Simulation summary

Compound; Symmetry; Theory; Result
Y3Mg4Cu2; C2/m; r²SCAN; "PDOS(EF) of yttrium 4d orbitals per eV per atom of Y 1.04; PDOS(EF) of copper 3d orbitals per eV per atom of Cu 0.061"
Sc8NiAu2; C2/m; r²SCAN; "PDOS(EF) of scandium 3d orbitals per eV per atom of Sc 0.48; PDOS(EF) of nickel 3d orbitals per eV per atom of Ni 0.29; PDOS(EF) of gold 5d orbitals per eV per atom of Au 0.043"